Computed values

Crystal; Space group; System; Method; Mean outward shift of the defect site's first shell of neighbours [Å]; Largest shift of a host atom [Å]
Pb₃Sn₃S₃Te₂Se; Cm; neutral S_Pb center (site 2 of 2), supercell of 36 atoms; PBEsol; 0.087; 0.422